r²SCAN+rVV10 gives OH adsorbate on a fluorinated wurtzite-type ZnO(101̄0) slab, 11.9 F atoms/nm² (molecular adsorption, coverage 0.75 nm⁻²) (remark: the gap nearly closes, so it's sensitive to the cell and method; the surface is metastable, as it has a lower form; a bond of the surface opens) a shortest bond from adsorbate O to surface Zn of 2.01 Å and a largest change in O-H bond length on adsorption of -0.004 Å.
r²SCAN+rVV10 gives clean amorphous InGaZnO₄ with adsorbed HCOOH (molecular adsorption, coverage 0.86 nm⁻²) (remark: one small patch, and a learned potential made the glass; at best metastable, as a reacted form is lower in r2SCAN+rVV10) a shortest bond from adsorbate O to surface Zn of 2.01 Å, a shortest hydrogen bond (O-H···O, from the adsorbate's H to the acceptor) of 1.61 Å, a largest change in C-O bond length on adsorption of -0.059 Å, a largest change in O-H bond length on adsorption of 0.059 Å and a largest change in C-H bond length on adsorption of -0.004 Å.